PtHf2S2Se4 in Cm, no. 8
functional: MACE-MPA-0+D3(BJ) (machine-learned potential)
ΔHf: -1.05 eV per atom

Rb4IBr3F4 in Amm2, no. 38
functional: r2SCAN-L
remark: doubtful: it includes the strain energy of another functional's geometry
ΔHf: -1.95 eV per atom

titanium niobium antimonide (TiNbSb) in I4mm, no. 107
functional: GGA-PBEsol
ΔHf: -0.38 eV per atom

Co-Ni-Cu compound CoNiCu2 in C2/m, no. 12
functional: r²SCAN
ΔHf: 0.13 eV per atom

CaWO4 in I41/amd
functional: LAK
remark: doubtful: it includes the strain energy of another functional's geometry
ΔHf: -2.90 eV per atom
measured: CaWO4 (I41/a): formation enthalpy -392.5 kcal/mol (298 K)

La-Nb-Bi compound La3NbBi5 in P63/mcm, no. 193
functional: r²SCAN
ΔHf: -0.83 eV per atom

Sc4HfAl2 in R-3m
functional: r2SCAN+SOC
remark: doubtful: it includes the strain energy of another functional's geometry
ΔHf: -0.26 eV per atom

Mo3Al2C in P4132
functional: r²SCAN
remark: doubtful: it includes the strain energy of another functional's geometry
ΔHf: -0.22 eV per atom

NiSe4S2F2 in Cm
functional: HSE06
remark: doubtful: it includes the strain energy of another functional's geometry
ΔHf: -0.53 eV per atom

CuYSTe in P21/c, no. 14
functional: PET-MAD-S 1.6+D3(BJ) (machine-learned potential)
ΔHf: -1.41 eV per atom

Zr4TiN5 in R-3m
functional: PET-OMat-S (machine-learned potential)
ΔHf: -1.78 eV per atom

Ta-Nb-Cr-Ru compound TaNbCrRu in P4mm, no. 99
functional: WC
remark: doubtful: it includes the strain energy of another functional's geometry
ΔHf: -0.22 eV per atom

Co-Pd-Pt-Ni compound Co6PdPtNi in Cm, no. 8
functional: PET-OMat-S (machine-learned potential)
ΔHf: -0.01 eV per atom

Ta4Hf4TeSe3 in I4mm, no. 107
functional: rVV10
ΔHf: -0.61 eV per atom

vanadium molybdenum selenide (V2MoSe6) in C2/m, no. 12
functional: rVV10
ΔHf: -0.58 eV per atom

Li2PbGeCl6 in R3
functional: GGA-PBEsol
ΔHf: -1.33 eV per atom